DFT results

## WCl3 (R-3)
optB88-vdW//rev-vdW-DF2 results
remark: not checked against measurements; has imaginary modes; open d shells are described poorly without a U
enthalpy of formation at 298 K from solid W and Cl2 gas at 1 bar (harmonic approximation): -1.006 eV per atom

## VAl10 (Fd-3m)
rev-vdW-DF2 results
harmonic formation enthalpy at 298 K: -0.097 eV per atom